| crystal | space group | case | theory | thermopower at 900 K for a doping level of 1e+18 cm⁻³ [μV K⁻¹] | thermopower at 900 K for a doping level of 1e+19 cm⁻³ [μV K⁻¹] | thermopower at 900 K for a doping level of 1e+20 cm⁻³ [μV K⁻¹] | thermopower at 900 K for a doping level of 1e+21 cm⁻³ [μV K⁻¹] |
|---|---|---|---|---|---|---|---|
| BiYO<sub>3</sub> | R3c, no. 161 | electron transport | HSE06 + SOC | -711 | -513 | -316 | -135 |